Calculated properties

compound & space group & functional & result \\
\hline
PrRu2SiC & Cmcm & r²SCAN & ΔEf -0.62 eV per atom \\
4H-zinc monosulfide & - & r²SCAN & magnetic moment per atom 0.00 μB per atom \\
AsS3Sc6 & P2_1/m & phonons alone in r²SCAN, at 300 K & electron mean free path λ at 300 K (r2SCAN) 2.7 nm \\
In2LaNi2 & C2/m & phonons alone in r²SCAN, at 300 K & electron mean free path λ at 300 K (r2SCAN) 6.5 nm \\